DFT results

MgCd3SSe3 in P3m1 was studied in r2SCAN+rVV10, where its electron effective mass equals 0.14 electron masses.